Computed values

Task: estimate the hybrid DFT (HSE06) result for a C vacancy near the interface of SiO2 on the (11-20) face of 4H-SiC (5.3 Å into the 4H-SiC from interface 1, at a site bonded to 4 Si) (remark: one site in one model; a metastable level; this method missed its lab check).
Answer: (0/-1) charge transition level above the VBM of 4H-SiC 2.82 eV, EC − ε(0/-1) of 4H-SiC 0.31 eV, (0/-1) charge transition level above the a-SiO2 VBM 5.21 eV, depth of the (0/-1) defect level below the conduction band edge of amorphous SiO2 2.26 eV, (-1/-2) charge transition level above the VBM of 4H-SiC 2.77 eV and EC − ε(-1/-2) of 4H-SiC 0.36 eV